DFT results

Q: What does hybrid DFT (HSE06) give for a (110)-oriented surface of Ag2SbBS4 [Pmn21, #31] (outermost layer Sb, subsurface S, from the bulk band edges)?
A: The electron affinity χ is 3.75 eV.

Q: What does r2SCAN with HSE06 band edges give for a K atom occupying a Ba lattice site (K_Ba) in barium lanthanum tantalum oxide (Ba2LaTaO6) [C2/m, #12]?
A: The (0/+) donor level above the valence band is 0.81 eV, the (0/+) donor level below the conduction band is 4.29 eV, the (-/0) acceptor level above the valence band is 0.91 eV and the (-/0) acceptor level below the conduction band is 4.19 eV.

Task: estimate the r2SCAN+rVV10 with HSE06 band edges result for Te on Cd's site in CdZnTe2 [I-42d].
Answer: ZPL position for hole capture by a center of charge -1 1.35 eV, lattice reorganization energy λ (h⁺ capture, initial q = -1) 0.72 eV, average vibrational quantum for hole capture by a center of charge -1 9 meV, Huang–Rhys factor (lower bound) for hole capture in the -1 charge state 76.1, classical barrier height Eb for nonradiative h⁺ capture at q = -1 0.13 eV and emission peak energy for radiative hole capture in charge state -1 0.62 eV

Task: estimate the hybrid DFT (HSE06) result for a F atom occupying a S lattice site (F_S) in La3CuSiS7 [P63, #173] (6c site (0.12, 0.59, 0.28)).
Answer: (-/+) transition level above the valence band 2.36 eV and (-/+) transition level below the conduction band 0.31 eV

Q: What does r2SCAN with HSE06 band edges give for a F atom occupying an O lattice site (F_O) in hafnium titanium oxide (Hf7TiO16) [P1, #1] (Wyckoff position 1a (0.35, 0.71, 0.39)) (remark: further charges may be stable)?
A: The number of unpaired electrons in the +1 charge state is 0.00 and the number of unpaired electrons in the 0 charge state is 1.

Q: What does r2SCAN+rVV10 with HSE06 band edges give for Rh vacancy in RhTe6I3 [R-3c] (in equilibrium with the phases into which the crystal would decompose) (remark: further charges may be stable)?
A: The E_form (EF at midgap) is 1.39 eV.

Q: What does DFT (r2SCAN) give for the (010) surface of Li8Bi2PdO10 [C2/m] (ending in Li8Bi2PdO10 over Li8Bi2PdO10)?
A: The energy of the lowest unoccupied surface state below the CBM is 0.19 eV and the average surface stress (fxx + fyy)/2 (positive in tension) is 0.9 N/m.

Task: estimate the r2SCAN with HSE06 band edges result for the Si self-interstitial (Si_i) in K3ErSi3O8(OH)2 [Pnma, #62] (remark: further charges may be stable).
Answer: emission FWHM at 300 K for hole capture in charge state +1 0.77 eV